| Formula | Space group | Theory | Average interband ε₂ between 800 and 2500 nm |
|---|---|---|---|
| YbRu2Si2 | I4/mmm | r²SCAN | 31 |